Computed values

We ran rev-vdW-DF2 on atomic O on the N-terminated ε-TaN(10-11) surface (1.2 O/nm², most stable site) and found that its largest shift in a host atom's position is 0.08 Å and its host-lattice strain energy is 0.18 eV.